| crystal | symmetry | case | functional | average strain perpendicular to the loading direction [%] |
|---|---|---|---|---|
| Hf3Ta2WN6 | P3m1 | -1.5% uniaxial strain along [11-20] | r²SCAN | 0.396 |
| Ga7AlTeSe7 | P3m1 | +0.5% uniaxial strain along [1-100] | HSE06+D3 | -0.067 |
| CoPtSi | P4/nmm | -2.25% uniaxial strain along [001] | r²SCAN | 0.913 |
| W2TiMoTe8 | P3m1 | +1.6% uniaxial strain along [1-100] | r2SCAN+rVV10 | -0.353 |
| Cu3SbSe4 | I-42m | +1% uniaxial strain along [001] | r²SCAN | -0.382 |
| W6Cu7 | R-3m | +1% uniaxial strain along [1-100] | r²SCAN | -0.386 |
| A7 P | R-3m | -1% uniaxial strain along [1-100] | r2SCAN+D3(BJ) | 0.272 |
| Ru5Pt4 | I4/mmm | +1% uniaxial strain along [110] | r²SCAN | -0.292 |
| W3Se2Te4 | P3m1 | -1.6% uniaxial strain along [1-100] | r2SCAN+rVV10 | 0.268 |
| wurtzite ZnSe | P63mc | +1.5% uniaxial strain along [11-20] | HSE06 | -0.432 |
| ordered AlAs0.8Sb0.2 | I-4 | +0.75% uniaxial strain along [001] | HSE06 | -0.221 |
| Cr2NiAu | P4/mmm | +2.4% uniaxial strain along [110] | PBEsol | -0.477 |